DFT results

crystal; symmetry; functional; ρλ along the worst axis [×10⁻¹⁶ Ω m²]; transport spin polarisation [%]
Cu2MnTe3; #11; r2SCAN+rVV10; 83.6; 45